zinc-blende GaAs (space group F-43m), interstitial H, charge 0, spin 1/2, about C3v symmetry, nucleus: As with 4 Ga at 2.43 to 2.45 Å, 4.58 Å from the atom with the most spin, mean of 3 alike / DD-PBE0 on HSE06 geometries (remark: this charge is never the stable one; the isotropic part lacks core polarization) / ⁷⁵As isotropic hyperfine coupling constant a$_{iso}$: 43.0 MHz / ⁷⁵As anisotropic HFCC (A∥ − A$_{iso}$)/2: 7.54 MHz